First-principles data

Compound; Space group; Case; Functional; Remark; Isotropic HFCC of ²⁹Si [MHz]; ²⁹Si anisotropic HFCC A_aniso (A∥ = A_iso + 2A_aniso) [MHz]
diamond cubic silicon; Fd-3m; pair made of a C substitutional and a monovacancy, charge +1, spin 1/2, about C3v symmetry, nucleus: Si with 1 C at 1.91 Å and 3 Si at 2.38 to 2.41 Å, 1.91 Å from the atom with the most spin, mean of 3 alike; DD-PBE0 on HSE06 geometries; "sensitive to the k-mesh; the isotropic part lacks core polarization"; 23.7; 0.39
4H-silicon carbide; -; pair made of a Mg atom occupying a Si lattice site and interstitial H, 4H polytype, charge 0, spin 1/2, on the quasi-cubic site of Si, about C1 symmetry, nucleus: Si with 4 C at 1.85 to 1.89 Å, 1.85 Å from the atom with the most spin, the lower in isotropic coupling's size of 2 such; r2SCAN on HSE06 geometries; the isotropic part lacks core polarization; 22.9; -0.32